compound  symmetry  method  remark  enthalpy of formation [eV/atom]
SnAg2Sc2S6  C2/m  r²SCAN+rVV10  -  -1.23
In2Se3S2  Cm  MS-PBEl  doubtful: it includes the strain energy of another functional's geometry  -0.18